Within rev-vdW-DF2, dissociation of adsorbed cyclo[C(CH₃)CH(O)CHCHCH] into adsorbed MeCp and adsorbed O on Ir(100) (remark: not checked against measurements) is found to have an energy change of the surface reaction, each species adsorbed on its own of -0.75 eV.
Within optB88-vdW//rev-vdW-DF2, breakdown of RhO(CH₂CHCHCH₂) already adsorbed on rhodium (100) into RhO* and CH₂CHCHCH₂* (remark: this method puts whole depositions too far uphill) is found to have an energy change of the surface reaction, each species adsorbed on its own of -0.05 eV.
Within RPBE//rev-vdW-DF2, the SiI₂-elimination step cyclo[C(CH₂CH₃)(SiI₂)CHCHCHCH]* → (EtCp)* + SiI₂* on a Ni/Si-terminated NiSi(010) slab (cell axes ordered b < a < c) (remark: not checked against measurements; may include a sideways shift of the top layer, which this method favours) is found to have an energy change of the surface reaction, each species adsorbed on its own of -0.55 eV.
Within optB88-vdW//rev-vdW-DF2, the elementary step NH₃* → NH₂* + H* on the Ru(0001) surface precovered by 1.9 Me-amd nm⁻² (1.59 nm² cell, Me-amd: N,N'-dimethylacetamidinate) (remark: not checked against measurements) is found to have an energy change of the surface reaction, each species adsorbed on its own of -0.21 eV.
Within rev-vdW-DF2, the dissociation step *SiICH₂CHCH₂ → *CH₂CHCH₂ + *SiI on the (110) facet of CoSi₂ terminated by both Co and Si (remark: not checked against measurements; the surface itself rearranges) is found to have an energy change of the surface reaction, each species adsorbed on its own of 0.02 eV.
*CH₃CH₂OH → *CH₃CH₂O + *H on (CH₃)₃CN*-precovered Mo(110), 2.9 (CH₃)₃CN* nm⁻² (1.75 nm² of surface per periodic cell) was studied in RPBE//rev-vdW-DF2 (remark: not checked against measurements), where its energy change of the surface reaction, each species adsorbed on its own equals -1.09 eV.
the surface step Al(CH₃CH(CH₂)CH₃)(EtCp)* → Al(EtCp)* + CH₃CH(CH₂)CH₃* on the Al/Ru-terminated RuAl(110) surface was studied in optB88-vdW//rev-vdW-DF2 (remark: this method puts whole depositions too far uphill; an adsorbate's ring lies on the surface, and has nearly left its metal), where its energy change of the surface reaction, each species adsorbed on its own equals 0.03 eV.